First-principles data

HSE06 gives Sr on Hf's site next to Ta on Hf's site in HfO2 [Pca21] an association energy (Sr_Hf^{2-} + Ta_Hf^{+} → (Sr_Hf–Ta_Hf)^{-}, energy cost of separating the pair) of 0.53 eV and an association energy (Sr_Hf^{2-} + Ta_Hf^{0} → (Sr_Hf–Ta_Hf)^{2-}, energy cost of separating the pair) of 0.22 eV.